Computed values

| crystal | symmetry | theory | result |
|---|---|---|---|
| cubic ordered Mg₀.₅Cd₀.₅Ga₂O₄ | F4̄3m | PBEsol+D3 | m_e* 0.24 m_e |
| orthorhombic AuGd₂P₂As | Pnma | PBE+U | average volume per atom 22 Å^3/atom |